dissociative ionization of gaseous SbOBr<sub>3</sub> into SbBr<sub>3</sub> + O⁺ + 2 e⁻ by electron impact; r²SCAN-D4//ωB97X-D3(BJ) (remark: not checked against measurements); thermochemical threshold at 0 K: 16.18 eV
the gas-phase dissociative ionization e⁻ + ZrOCl2 → ZrCl2⁺ + O + 2 e⁻; CCSD(T)//ωB97X-D3(BJ) (remark: not checked against measurements); thermochemical threshold at 0 K: 14.97 eV
the gas-phase dissociative electron attachment e⁻ + TiEtCl2 → TiCl2 + C2H5⁻; B2GP-PLYP-D3(BJ)//ωB97X-D3(BJ) (remark: not checked against measurements); thermochemical threshold at 0 K: 2.66 eV
the gas-phase dissociative electron attachment e⁻ + Mo(MeCp)(NO) → Mo(MeCp) + NO⁻; PBE0-D3(BJ)//ωB97X-D3(BJ) (remark: not checked against measurements; a ground state's spin is unsure); thermochemical threshold at 0 K: 3.38 eV
gas-phase ion-pair formation e⁻ + Ta(O)Me3 → Ta(O)Me2⁺ + CH3⁻ + e⁻; CCSD(T)//ωB97X-D3(BJ) (remark: not checked against measurements); thermochemical threshold at 0 K: 10.69 eV
gas-phase electron-impact dissociative ionization V(SH)<sub>3</sub> + e⁻ → SH⁺ + V(SH)<sub>2</sub> + 2e⁻; ωB97M-V//ωB97X-D3(BJ) (remark: not checked against measurements); thermochemical threshold at 0 K: 13.11 eV
Cl-loss channel forming MnCl<sub>2</sub>⁻ in DEA to gaseous MnCl<sub>3</sub>; B2GP-PLYP-D3(BJ)//ωB97X-D3(BJ) (remark: not checked against measurements; spin-contaminated); thermochemical threshold at 0 K: 0.20 eV
the gas-phase dissociative electron attachment e⁻ + MgI(NH2) → Mg(NH2) + I⁻; PBE0-D3(BJ)//ωB97X-D3(BJ) (remark: not checked against measurements); thermochemical threshold at 0 K: 0.48 eV
gas-phase DEA reaction OF<sub>2</sub> + e⁻ → OF + F⁻; r²SCAN-D4//ωB97X-D3(BJ) (remark: not checked against measurements); thermochemical threshold at 0 K: -1.59 eV
the gas-phase dissociative ionization e⁻ + TiCp(OMe)2 → TiCp(OMe)⁺ + OCH3 + 2 e⁻; PBE0-D3(BJ)//ωB97X-D3(BJ) (remark: not checked against measurements); thermochemical threshold at 0 K: 10.18 eV
the gas-phase dissociative ionization e⁻ + Zn(allyl) → Zn + allyl⁺ + 2 e⁻; ωB97M-V//ωB97X-D3(BJ) (remark: not checked against measurements); thermochemical threshold at 0 K: 8.04 eV
dissociative electron ionisation of isolated Zn(NCO) (products: Zn⁺, NCO, 2 e⁻); CCSD(T)//ωB97X-D3(BJ) (remark: not checked against measurements); thermochemical threshold at 0 K: 11.40 eV